AgIn (R-3m)
functional: DFT-r2SCAN
V/N: 20.7 Å³ per atom

O7Pb3V2 (I4/mmm)
functional: DFT-r2SCAN
ρ: 9.117 g/cm3
mean NN distance: 2.104 Å
cell parameter a: 3.828 Å
c-axis length: 20.77 Å
mean distance between the vanadium site and the 6 closest atoms: 1.930 Å

ZnO (P42/mnm), -2.25% uniaxial strain along [100]
functional: vdW-DF2
lowest optical-branch frequency at the BZ center (negative for an imaginary mode): 47.06 cm^-1

natrite (CNa2O3), +2% biaxial strain parallel to (010), zero out-of-plane strain
functional: HSE06@PBE
calculated minimum vertical band gap: 5.873 eV